DFT results

orthorhombic silicon diarsenide, temperature: 300, bands: hse06, carriers: holes, doping: 19 by r²SCAN's bands fitted to HSE06's (with spin-orbit coupling) -> band gap of the bands used, in HSE06 with spin-orbit coupling 1.73 eV